At the HSE06 on r2SCAN geometries level, an O atom (bonded to 4 In; 2.48 Å from the defect) at an O vacancy (charge +2; the missing O was bonded to 3 In and 1 Ga; nearest metals Ga at 1.6 Å, In at 2.1 Å, In at 2.5 Å, In at 2.8 Å and In at 3.3 Å) in amorphous phase of In-Ga-Zn-O with 4:1:1 cation stoichiometry (remark: such values missed their lab check; a learned potential made the glass) shows a C_Q(¹⁷O) of 2.62 MHz.
At the ωB97M-V//ωB97X-D3(BJ) level, the gas-phase dissociation TiCp2Cl2⁻ → TiCp2Cl⁻ + Cl (remark: not checked against measurements) shows a D(0 K) of 4.20 eV.
At the a mean-field microkinetic model on RPBE//rev-vdW-DF2 (worse than guessing on published processes) level, thermal ALD of Ru on Ru(0001) from Ru(MeCp)2, then O3, then H2 (doses: 10 Pa for 2 s then 100 Pa for 10 s then 100 Pa for 10 s, with 5 s purges) (remark: this model missed its lab check; the model has no sink for the precursor's carbon, so any that stays limits growth; no growth of Ru, with solid RuO2 favoured; that may be false, as this functional puts deposition too far uphill) shows a net areal density of Ru atoms added per cycle at 100 °C of 0.00 atoms/nm².
According to r2SCAN+rVV10, an isolated Ir adatom on graphene (remark: this method missed its lab check on barriers) has a ΔE_hop, easy direction of 0.090 eV.